Computed values

Within PBEsol, Mg₃PbSe₄ in Pmmm is found to have a volume of 23 Å³ per atom.